The (11-20) surface of NiAs-type PtSb (P63/mmc) was studied in r2SCAN, where its surface energy γ equals 0.69 J m⁻².
Cu2CeGe2 (I4/mmm, #139) was studied in r2SCAN, where its cell volume per atom equals 17.6 Å³/atom.
Within r²SCAN+rVV10, Zn3HgS4 (I-42m, #121) is found to have a density ρ of 5.26 g/cc, a decomposition energy ΔE_d (compound minus competing phases) of 19 meV/atom and a cohesive energy E_c of 3.02 eV per atom.
Zn4Hf (Imma, #74) was studied in r2SCAN, where its shear modulus of elasticity equals 47 GPa and its Young modulus equals 123 GPa.
Within derived from HSE06, and from the study of doping limits (r²SCAN+rVV10, against HSE06's band edges), Ga2GeSe (I-42d) is found to have an energy span from the hole-doping limit to the electron-doping limit of 0.94 eV.
Within r2SCAN, CoHfGe2 (Pbam, #55) is found to have an incompressibility of 149 GPa.
Within HSE06, ZnCu2SiTe2Se2 (C2, #5) is found to have a theoretical smallest valence-to-conduction band separation at the same k-point of 1.58 eV, a density ρ of 5.43 g/cc and a decomposition energy ΔE_d (compound minus competing phases) of 19 meV/atom.
Within r2SCAN, TaSmN2 (Pnma, #62) (remark: 4f moments left out) is found to have a magnetic moment of 0.00 μB per atom.